Calculated properties

Si(111) with a full monolayer of H, one bound to each top Si atom, Cl atom (bonded to Si of the surface) of reacted SOCl2 (split into ClOS (on Si) and Cl (on Si)), at a coverage of 0.87/nm²; r²SCAN ΔSCF on r²SCAN+rVV10 geometries (remark: not checked against measurements; other products may be lower); chemical shift ΔEb of the chlorine 2p3/2 binding energy relative to chlorine bonded to sulfur in SOCl2 vapour -2.40 eV; Cl 2p3/2 CLS in the initial-state approximation, relative to Cl bonded to S in isolated SOCl2 molecules -0.79 eV; Cl 2p3/2 core-level shift minus its initial-state part, relative to Cl bonded to S in gas-phase SOCl2 -1.61 eV
amorphous InGaZnO_x (In/Ga/Zn molar ratio 1/3/6), Zn atom (bonded to 4 O at 1.93 to 2.02 Å) (the lower in coupling of 2 such), defect-free, melt-quenched sample 7; LAK on r²SCAN geometries (remark: such values missed their lab check; a learned potential made the glass); electric quadrupole interaction constant C_Q(⁶⁷Zn) 10.3 MHz
restructured amorphous Si3N4 with fluorine and NH, one impact of a neutral 25 eV H atom, normal incidence, aimed 0.1 Å from the highest Si atom, on a line passing 0.69 Å from an F 0.6 Å above the top and 0.10 Å from an Si 0.8 Å below the top, slab at 0 K; r²SCAN molecular dynamics (remark: not checked against measurements; one trajectory, not a mean; a learned potential made the glass); reflected H kinetic energy 21.46 eV; final-to-initial energy ratio of scattered H 85.9 %; H reflection angle (from the surface normal) 43 °; scattering angle of reflected H relative to the incident direction 137 °
gaseous MnCp(CO)2(NH3), name: amminedicarbonyl(cyclopentadienyl)manganese; binary-encounter-Bethe (BEB) theory on G0W0 levels//ωB97X-D3(BJ) (remark: not checked against measurements); maximum total electron-impact ionization cross section 26.7 Å²; E(σ_max) for electron-impact ionization 82 eV
gaseous iodomethane (CH3I), C atom (bonded to 3 H and I), one molecule in free space; all-electron r²SCAN ΔSCF on r²SCAN+rVV10 geometries; C 1s binding energy shift relative to C bonded to 4 H in gas-phase CH4 0.82 eV
o-hafnia (#29), W_Hf, N↑ − N↓ equivalent to 1 μB at q = +1 and 2 μB at q = 0; HSE06 hybrid DFT (remark: such barriers missed their lab check, and real ones can be far lower); electron capture barrier Eb (classical, CCD, initial charge state q = +1) 0.80 eV; Marcus electron-capture barrier, q = +1 0.76 eV; hole capture barrier from Marcus theory (initial charge state 0) 1.62 eV
an O vacancy near the interface of Al2O3 on As-terminated In0.5Ga0.5As(001), 1.8 Å into the amorphous Al2O3 from interface 1, the upper As-terminated (001) face of In0.5Ga0.5As against Al2O3, at a site bonded to 4 Al; r2SCAN meta-GGA (remark: one site in one model; one charge is only metastable; the glass itself may hold the carrier; the same calculation in HSE06 missed its lab check); ε(0/-1) − E_VBM, In0.5Ga0.5As 0.98 eV; ε(0/-2) − E_VBM, In0.5Ga0.5As 0.88 eV; ε(-1/-2) − E_VBM, In0.5Ga0.5As 0.78 eV
hydroxylated α-Al2O3(0001), with 15.3 bridging OH per nm², band of the O-H stretch of hydrogen-bonded OH bonded to two Al and Hf (2 modes per cell) at the reacting site after the step O-H* + HfBr4 → O-HfBr3* + HBr, 1.4 nm² cell; DFT (PBEsol) (remark: the product may have lower forms); average length of the stretching bonds 1.004 Å
HfS2 (P-3m1) with Br replacing 5.56% of the S atoms, i.e. 1.7×10²¹ Br atoms per cm³, bulk layered host at its undoped r2SCAN+rVV10 lattice constants, regularly spaced neutral dopants, without spin-orbit effects; TASK on r²SCAN+rVV10 geometries (remark: not checked against measurements); band velocity at the Fermi surface normalized to the undoped band's (corrected for the dopant array's band folding) 0.95; spectral weight of the unfolded band at the Fermi surface 95 %; relative Br weight in the band's Fermi-surface states 0.7 %; contribution of the replaced host atom to the band at the Fermi surface before doping 1.4 %
amorphous Ta2O5 surface bearing 4.7 OH groups per nm², reaction O-AlEt2* + H2O → O-AlEt(OH)* + C2H6 (co-reactant's ligand exchange; following O-H* + AlEt3 → O-AlEt2* + C2H6; the grafted Al is bonded to one O and one OH of the surface), A = 1.27 nm² per surface cell; r²SCAN+rVV10 (remark: one patch of a glass that a learned potential made); product-state bond length of the newly formed Al–O bond 1.72 Å; product-state bond length of the newly formed H–O bond 0.96 Å
the gas-phase protolysis NbH3Cp2 + CH3OH → NbH3(CH3O)Cp + CpH; transition-state theory with Eckart tunneling on PW6B95-D3(BJ)//ωB97X-D3(BJ) (remark: the same calculation in ωB97M-V missed its lab check on rates); log10 k at 100 °C (high-pressure limit, k in cm³ molecule⁻¹ s⁻¹) -35.2; log10 k at 200 °C (high-pressure limit, k in cm³ molecule⁻¹ s⁻¹) -30.7; log10 k at 300 °C (high-pressure limit, k in cm³ molecule⁻¹ s⁻¹) -27.7; log10 k at 400 °C (high-pressure limit, k in cm³ molecule⁻¹ s⁻¹) -25.6
amorphous In-Zn-O with In:Zn = 1:1, O atom (bonded to 3 In and 1 Zn; 2.81 Å from the defect) at an O vacancy holding one H (charge +1; as H on metal; the missing O was bonded to 1 In and 3 Zn; nearest metals In at 1.8 Å, Zn at 2.1 Å, Zn at 2.3 Å, Zn at 3.1 Å and Zn at 3.3 Å); HSE06 on r²SCAN geometries (remark: such values missed their lab check; a learned potential made the glass; includes a lasting rearrangement of the glass); ¹⁷O quadrupolar coupling constant C_Q 2.60 MHz
wurtzite beryllium oxide (#186), Mg–vacancy pair moving on the Be sublattice, path: the lowest for long-range travel within one plane, charge -2; r2SCAN meta-GGA (remark: a rival form or path lies close; not checked against measurements); lowest principal value of the migration dipole tensor, P_saddle − ⟨P_ground⟩ with the ground state averaged over its orientations (positive when it dilates the lattice) -6.2 eV; intermediate principal value of the saddle-point elastic dipole tensor relative to the orientation-averaged ground state (positive = expansive) 1.2 eV; ΔP_max, largest principal elastic dipole of the transition state after subtracting the orientation-averaged ground-state dipole (positive for dilatation of the crystal) 5.5 eV
amorphous Ga-Zn-O with Ga:Zn = 1:5, Zn atom (bonded to 4 O at 1.93 to 2.12 Å) (the lower in coupling of 2 such), defect-free, melt-quenched sample 5; r²SCAN with semicore states (remark: such values missed their lab check; a learned potential made the glass); electric quadrupole interaction constant C_Q(⁶⁷Zn) -22.0 MHz
Cu-for-Ir substitution at the metastable form of the commensurate interface of IrAl(110) with O-terminated low-quartz SiO2(0001), Γ = 1/1.27 atoms/nm², 10:6 interface supercell, twisted by 0°, SiO2 lattice strained 1.4% and -0.6%; DFT (PBEsol) (remark: not checked against measurements; an idealized interface, with no sites tried inside the SiO2; the partner has distorted; the clean interface may be only metastable); energy change on moving the solute from a substitutional site in bulk IrAl to the most stable segregation site -2.07 eV
the reaction Ru(Me-amd)2(CO)2* → Ru(Me-amd)2(CO)* + CO* on Ru(0001) precovered with 3.8 NH per nm², 1.59 nm² cell, Me-amd: N,N'-dimethylacetamidinate; RPBE//rev-vdW-DF2; apparent activation barrier, referenced to the gas-phase reactant 0.84 eV
amorphous InGaZnO_x (In/Ga/Zn molar ratio 3/1/1), O atom (bonded to 1 In, 1 Ga and 1 Zn; 2.40 Å from the defect) at an O vacancy holding two H (charge +2; as one H on metal and a hydroxyl; the missing O was bonded to 1 In and 2 Ga; nearest metals Ga at 1.9 Å, Ga at 2.2 Å, In at 2.8 Å, In at 3.4 Å and In at 3.5 Å); HSE06 on r²SCAN geometries (remark: such values missed their lab check; a learned potential made the glass); ¹⁷O quadrupolar coupling constant C_Q 3.93 MHz
reaction SiO* → O* + Si* on Si-terminated Mo3Si(110) precovered with 17.7 Si per nm², in-plane cell area 1.35 nm²; rev-vdW-DF2 (remark: the barrier may be too high, as the path starts above the reactants' lowest state; the search may have missed a lower arrangement of the layer); TS O···Si distance (bond cleavage) 2.38 Å; imaginary frequency of the transition state (magnitude, rigid slab) 66 1/cm; Bader charge on the adsorbate in the transition state (net) -1.24 e; ZPVE correction to the forward barrier height -0.03 eV
InAlP2 (P-4m2), Sb on In's site, with the pure elements as reservoirs; r²SCAN with HSE06 band edges (remark: not checked against measurements); defect formation energy with EF halfway between the VBM and CBM 2.36 eV; defect charge state q (EF at midgap) 1 e
amorphous InGaZnO_x (In/Ga/Zn molar ratio 3/1/2), hydroxyl's O at interstitial H (charge +1); LAK with a full core hole on r²SCAN geometries (remark: such values missed their lab check; a learned potential made the glass; some sites aren't minima in HSE06; some sites include a lasting rearrangement of the glass); O K-edge XAS onset energy averaged over 29 sites (at a cross section of 0.25 Mb, broadened by 1 eV, aligned to the experimental ZnO peak) 533.48 eV; photon energy at which the O K-edge absorption cross-section rises to 0.25 Mb (lowest of 29 sites, 1 eV broadening, calibrated on the experimental ZnO peak) 532.79 eV; maximum O K-edge absorption onset over 29 sites (cross-section threshold 0.25 Mb, 1 eV broadening, calibrated to the measured ZnO peak) 534.17 eV; standard deviation (1σ) of the O K-edge absorption onset over 29 sites 0.36 eV; mean O K-edge absorption onset over the 3 sites bonded to 2 In (cross-section threshold 0.25 Mb, 1 eV broadening, calibrated to the measured ZnO peak) 533.33 eV; mean O K-edge absorption threshold energy over the 9 sites coordinated to 2 In and 1 Zn (defined at 0.25 Mb, 1 eV broadening, energy axis calibrated on the measured ZnO peak) 533.43 eV
the reaction Ru(Me-amd)2(CO)2* → Ru(Me-amd)2(CO)* + CO* on Al-terminated RuAl(100) precovered with 14.9 Al per nm², 1.61 nm² cell, Me-amd: N,N'-dimethylacetamidinate; rev-vdW-DF2 (remark: this method missed its lab check on clean surfaces' barriers; the saddle has no imaginary mode on a rigid slab; the surface itself rearranges; the layer is metastable; an earlier saddle may be higher; it binds differently on the clean surface); transition-state destabilization relative to the clean surface, both energies referenced to the gas (positive = less stable) -0.12 eV
Pt(111)/w-AlN(0001)/Pt(111) capacitor in short circuit, 8 cation planes thick, fcc Pt strained to fit the film, abrupt single-domain model, with 1 N removed and 1 O added for each outermost cation at its top interface, polarized away from the top interface; PBEsol on r²SCAN+rVV10 geometries (remark: not checked against measurements; an electrode reconstructed); out-of-plane electric field Ez inside the film (negative if antiparallel to P) 3.4 MV/cm
initially bare Co(0001), after adsorbing 6.3 Cl per nm², reaction HCl(g) → Cl(surface) + 1/2 H2(g), 0.63 nm² cell; r²SCAN+rVV10 (remark: this method missed its lab check); integral reaction energy at this coverage, averaged from zero coverage -1.70 eV
*MoCl5 → *MoCl4 + *Cl on Mo(321) predosed with boron to 16.2 atoms nm⁻², in-plane cell area 1.11 nm²; harmonic transition-state theory on rev-vdW-DF2 (remark: this method missed its lab check on clean surfaces' barriers; it may split as it lands; the search may have missed a lower arrangement of the layer; may be too fast, as any rise to the separated fragments isn't counted); log10(k1/s⁻¹), forward step, T = 200 °C 10.6; log10(k1/s⁻¹), forward step, T = 300 °C 11.0; log10(k1/s⁻¹), forward step, T = 400 °C 11.3